Computed values

Within HSE06 + one-dimensional multiphonon theory, a substitutional Ti impurity at the Cd site ($\mathrm{Ti_{Cd}}$) in cadmium telluride (total magnetic moment 1 μB for q = +1 and 2 μB for q = 0) (remark: other routes probably dominate; such values missed their lab check badly, and real capture can be far faster) is found to have a hole capture cross-section σ$_p$ at 450 K via direct multiphonon emission, defect charge q = 0 before capture of 2.3e-23 cm², a nonradiative hole capture coefficient at 300 K, direct multiphonon emission, for a centre initially in charge state 0 of 4.3e-17 cm³/s and a local Arrhenius activation energy of the cross-section for capturing a hole at charge 0, near 300 K of 0.14 eV.